First-principles data

1. a shorted capacitor of wurtzite Al0.86B0.14N (0001) between WSi2(110) electrodes, 8 cation planes thick, ordered alloy with zigzag chains of the rarer cation, tetragonal WSi2 strained to fit the film, single domain: r2SCAN+rVV10 (remark: not checked against measurements) bulk value of the average out-of-plane cation–anion polar shift 0.56 angstrom